DFT results

With HSE06+D3, we obtain for TlInCl₆ (C2) (-3.6% biaxial strain in the (001) plane, other dimensions held) a mean electron mass of 0.81 electron masses.
Calculations on OCl₂ (I4₁/amd) (at 1 GPa) with GLLB-SC yield a mean electron mass of 1.23 electron masses.
Calculations on MgY₂SiSe₆ (R-3) with vdW-DF-cx yield a mean electron mass of 0.25 electron masses.
With rVV10, we obtain for C5H8Te3 (C2/c) a mean electron mass of 0.75 electron masses.